Computed values

| Formula | Symmetry | Case | Theory | Work function [eV] |
|---|---|---|---|---|
| PdHg | P213 | (001) surface, 5.2 Å film | PBEsol | 4.61 |
| rhombohedral AgW$_{6}$ | No. 148 | (10-10) face, 3.4 Å slab | PBEsol | 4.75 |
| IrSn$_{4}$ | - | (100)-oriented slab, t ≈ 13 Å, outermost Sn atoms replaced with Pb | HSE06 | 3.88 |
| cubic GeIrLa | No. 198 | (001) face, 12.9 Å slab | HSEsol+SOC | 3.52 |
| hexagonal Cu$_{3}$Ir | No. 194 | (10-10) face, 9.0 Å slab | optB88-vdW | 5.12 |
| rhombohedral Au$_{2}$SbSn | No. 160 | (11-20) face, 8.3 Å slab | PBEsol | 4.30 |
| hexagonal La$_{2}$PtSe | No. 194 | (11-20) face, 4.1 Å slab | PBEsol | 3.17 |
| cubic RhSnZn | No. 216 | (110) face, 10.7 Å slab | HSE06 | 4.37 |